rev-vdW-DF2 run on HfSnS₂ in R3̄m finished: atomic volume = 24.0 Å³/atom
LDA run on LiYPdGe in F4̄3m finished: atomic volume = 16.2 Å³/atom